| compound | symmetry | method | remark | ΔH$_{f}$ [eV atom⁻¹] |
|---|---|---|---|---|
| Bi2Ti2O7 | C2/m | SevenNet-0 (machine-learned potential) | - | -2.29 |
| La$_{6}$As$_{3}$BiSb$_{2}$ | #12 | WC | doubtful: it includes the strain energy of another functional's geometry | -1.32 |
| Sn$_{4}$Bi$_{2}$P | #166 | vdW-DF-cx | - | 0.01 |
| MoReS$_{4}$ | #8 | vdW-DF2 | doubtful: it includes the strain energy of another functional's geometry | -0.59 |
| Zr$_{3}$NbS$_{8}$ | #166 | DFT-LDA | doubtful: it includes the strain energy of another functional's geometry | -1.50 |
| Ta7Fe6 | R-3m | MACE-MPA-0 (machine-learned potential) | - | -0.18 |
| Nb$_{4}$W$_{3}$Mo$_{2}$ | #164 | DFT (PBEsol) | - | -0.10 |
| PdPt$_{2}$NiGe$_{2}$ | #156 | BEEF-vdW | doubtful: it includes the strain energy of another functional's geometry | -0.32 |
| RuNiCu | #44 | optB86b-vdW | doubtful: it includes the strain energy of another functional's geometry | 0.24 |
| Rb2LiRhBr6 | P-3m1 | HSE06 hybrid DFT | - | -1.44 |
| Y$_{3}$Ge$_{2}$Si$_{2}$ | #12 | HSE06 hybrid DFT | doubtful: it includes the strain energy of another functional's geometry | -0.83 |
| Li$_{3}$Ag$_{2}$Cu | #38 | HSE06 hybrid DFT | - | -0.10 |